DFT results

* non-crystalline SiO₂ with 4.1 surface OH groups per square nanometer, reaction O-H* + Ru(acac)3 → O-Ru(acac)2* + Hacac (Ru(acac)3 = tris(acetylacetonato)ruthenium) at a full inhibitor layer of acetic acid (bound by AcOH + OH* → C2H3O2* + H2O; 3.4 per nm²), less one molecule per cell,, 1.45 nm² cell, gas at 10 Pa: transition-state theory on optB88-vdW//r2SCAN+rVV10 (remark: not checked against measurements; one patch of a glass that a learned potential made; the slab has a lower form; with estimated vibrations) log10(k_des/s⁻¹) of the gaseous product at 250 °C 12.2